First-principles data

According to r2SCAN meta-GGA, Sc₅Zn₂Bi [I4/mcm] has a G-modulus of 43.2 GPa, a tensile modulus of 108 GPa, a lateral contraction ratio ν of 0.25, a ρ of 5.40 g/cm3, a K of 72.5 GPa and a universal anisotropy index A^U of 0.64.